DFT-r2SCAN gives the (100) surface of CoNbP in Pnma, #62 (d_slab = 9.1 Å) a vacuum work function of 4.7 eV. HSE12 predicts that the (100) surface of GeMnSr in P4/nmm, #129 (d_slab = 6.0 Å) (remark: doubtful) has a vacuum work function of 2.7 eV. BEEF-vdW predicts that the (100) surface of FeSi2Ti2 in P4/mbm, #127 (d_slab = 9.0 Å) (remark: doubtful) has a vacuum work function of 4.3 eV. r2SCAN+SOC gives the (001) surface of TiTaGe in I4/mmm (21.2 Å film) a vacuum work function of 3.6 eV. DFT-HSE06 predicts that the (110) surface of FeGaMn in I4mm, #107 (d_slab = 5.5 Å) (remark: doubtful: the result may owe much to the strain of another method's geometry) has a vacuum work function of 4.3 eV. MS1 gives the (010) surface of barium disilicide in C2/m, #12 (d_slab = 6.3 Å) a vacuum work function of 2.5 eV. DFT-r2SCAN predicts that a film with its surfaces parallel to the (100) planes of CaCu4Mg2 (approximately 13 Å thick, indexed in the ordered unit cell, with Co on the outermost Cu sites) has a vacuum work function of 4.0 eV. DFT-HSE06 gives the (11-20) surface of Hf2InN in R3m (8.0 Å film) a vacuum work function of 3.4 eV. DFT-r2SCAN gives the (110) surface of MoIr2Al in P4/mmm (4.0 Å film) a vacuum work function of 4.9 eV. DFT-r2SCAN predicts that the (100) surface of Ge3Y in Cmcm, #63 (d_slab = 10.0 Å) has a vacuum work function of 4.2 eV. vdW-DF2 predicts that the (11-20) surface of MnPdS2 in R-3m (7.8 Å film) has a vacuum work function of 5.0 eV. DFT-HSE06 predicts that the (100) surface of Au7Ge2In in I4/mmm, #139 (d_slab = 4.3 Å) (remark: doubtful: the cells may differ in a second way, such as a distortion that only some of them made, so their differences needn't come from the stated change) has a vacuum work function of 4.4 eV. DFT-r2SCAN gives the (110) surface of Nb8Au in I4/mmm (20.5 Å film) a vacuum work function of 4.5 eV. DFT-PBEsol gives the (010) surface of Cr5MnRh6 in Cmmm, #65 (d_slab = 16.9 Å) (remark: not the ground state; doubtful) a vacuum work function of 4.8 eV. DFT-HSE06 predicts that the (010) surface of Ni5Ta2 in Ibam, #72 (d_slab = 10.9 Å) has a vacuum work function of 4.5 eV. DFT-PBEsol gives the (0001) surface of PtRh3 in P63/mmc, #194 (d_slab = 4.4 Å) a vacuum work function of 5.4 eV. DFT-PBEsol gives the (110) surface of Al5Ti4 in I4/mmm, #139 (d_slab = 18.3 Å) a vacuum work function of 4.4 eV. HISS predicts that the (11-20) surface of Co2Ge2NiPd in P3m1, #156 (d_slab = 8.0 Å) (remark: doubtful) has a vacuum work function of 4.8 eV. optB88-vdW gives the (001) surface of As2CaPd in Cmcm, #63 (d_slab = 9.3 Å) a vacuum work function of 4.2 eV. DFT-HSE06 predicts that the (10-10) surface of AuBaMg in P-62m, #189 (d_slab = 14.0 Å) has a vacuum work function of 2.3 eV. DFT-r2SCAN gives the (010) surface of S6Sc5 in C2/m, #12 (d_slab = 16.3 Å) a vacuum work function of 3.3 eV. r2SCAN+D3(BJ) predicts that the (110) surface of NaCl-type scandium monoselenide (d_slab = 3.8 Å) has a vacuum work function of 3.1 eV. DFT-r2SCAN predicts that the (100) surface of FeGaNbNi in I-4m2, #119 (d_slab = 5.8 Å) has a vacuum work function of 4.2 eV. MS-PBEl gives the (11-20) surface of CsRhSe2 in R3m, #160 (d_slab = 3.9 Å) a vacuum work function of 2.7 eV.